DFT results

Nb3MoInB4 (Immm) by r2SCAN+rVV10 -> area-weighted mean surface energy from the Wulff construction 1.92 J m⁻², percentage area of the main crystallographic form in the equilibrium habit 51 %, ECS flatness 2.37, equilibrium crystal shape (ECS) elongation 1.1, Wadell sphericity of the Wulff polyhedron 0.80, E$_f$ of a 5 nm nanoparticle -0.433 eV atom⁻¹
La5Ni2Pd2In (P2/m) by r2SCAN meta-GGA (remark: with most of the surface rearranged) -> area-weighted mean surface energy from the Wulff construction 0.85 J m⁻², percentage area of the main crystallographic form in the equilibrium habit 33 %, ECS flatness 1.12, equilibrium crystal shape (ECS) elongation 1.04, Wadell sphericity of the Wulff polyhedron 0.93, E$_f$ of a 5 nm nanoparticle -0.373 eV atom⁻¹
ordered ScSe$_{0.5}$S$_{0.5}$ (R$\bar{3}$m) by r2SCAN meta-GGA -> area-weighted mean surface energy from the Wulff construction 0.60 J m⁻², percentage area of the main crystallographic form in the equilibrium habit 100 %, ECS flatness 1, equilibrium crystal shape (ECS) elongation 1.01, Wadell sphericity of the Wulff polyhedron 0.81, E$_f$ of a 5 nm nanoparticle -1.871 eV atom⁻¹
NdCoSi (P4/nmm) by r2SCAN+rVV10 -> area-weighted mean surface energy from the Wulff construction 1.17 J m⁻², percentage area of the main crystallographic form in the equilibrium habit 50 %, ECS flatness 2.28, equilibrium crystal shape (ECS) elongation 1, E$_f$ of a 5 nm nanoparticle -0.458 eV atom⁻¹
Na$_2$SiO$_3$ (Cmc2$_1$) by r2SCAN meta-GGA -> area-weighted mean surface energy from the Wulff construction 0.77 J m⁻², percentage area of the main crystallographic form in the equilibrium habit 43 %, ECS flatness 1.78, E$_f$ of a 5 nm nanoparticle -2.468 eV atom⁻¹
Zr4SeS (P4mm) by r2SCAN meta-GGA -> area-weighted mean surface energy from the Wulff construction 0.60 J m⁻², percentage area of the main crystallographic form in the equilibrium habit 69 %, ECS flatness 4.25, equilibrium crystal shape (ECS) elongation 1, Wadell sphericity of the Wulff polyhedron 0.64, E$_f$ of a 5 nm nanoparticle -0.922 eV atom⁻¹
AlN (P4$_2$/mnm) by DFT-LDA -> area-weighted mean surface energy from the Wulff construction 2.14 J m⁻², percentage area of the main crystallographic form in the equilibrium habit 56 %, ECS flatness 1, equilibrium crystal shape (ECS) elongation 1.44, Wadell sphericity of the Wulff polyhedron 0.87, E$_f$ of a 5 nm nanoparticle -1.467 eV atom⁻¹
MgCu (P6$_3$/mmc), face: (0 0 1) by r2SCAN meta-GGA -> area-weighted mean surface energy from the Wulff construction 1.21 J m⁻², percentage area of the main crystallographic form in the equilibrium habit 24 %, ECS flatness 1.01, equilibrium crystal shape (ECS) elongation 1, Wadell sphericity of the Wulff polyhedron 0.98, E$_f$ of a 5 nm nanoparticle 0.059 eV atom⁻¹
NaV$_2$O$_5$ (C2/m) by r2SCAN meta-GGA -> area-weighted mean surface energy from the Wulff construction 0.61 J m⁻², percentage area of the main crystallographic form in the equilibrium habit 35 %, ECS flatness 1.46, Wadell sphericity of the Wulff polyhedron 0.86, E$_f$ of a 5 nm nanoparticle -2.493 eV atom⁻¹
CsNi4CuSnS2 (P4/mmm) by r2SCAN+rVV10 -> area-weighted mean surface energy from the Wulff construction 0.82 J m⁻², percentage area of the main crystallographic form in the equilibrium habit 35 %, ECS flatness 1.84, equilibrium crystal shape (ECS) elongation 1, Wadell sphericity of the Wulff polyhedron 0.89, E$_f$ of a 5 nm nanoparticle -0.387 eV atom⁻¹
MgHfN2 (I41/amd) by r2SCAN meta-GGA -> area-weighted mean surface energy from the Wulff construction 1.47 J m⁻², percentage area of the main crystallographic form in the equilibrium habit 39 %, ECS flatness 1, equilibrium crystal shape (ECS) elongation 1, Wadell sphericity of the Wulff polyhedron 0.84, E$_f$ of a 5 nm nanoparticle -1.557 eV atom⁻¹
CsLaTe2 (Pmmn) by r2SCAN+rVV10 -> area-weighted mean surface energy from the Wulff construction 0.30 J m⁻², percentage area of the main crystallographic form in the equilibrium habit 40 %, ECS flatness 1.06, equilibrium crystal shape (ECS) elongation 1.68, Wadell sphericity of the Wulff polyhedron 0.82, E$_f$ of a 5 nm nanoparticle -1.579 eV atom⁻¹